Simulation summary

tetragonal HfThCl$_{8}$ (I$\bar{4}$m2, #119) by r2SCAN meta-GGA (remark: doubtful: the cell and its end members may not have kept one structure) => ΔH$_{mix}$ relative to ThCl$_{4}$ (I41/amd) and HfCl$_{4}$ (I41/amd) 19.06 meV per atom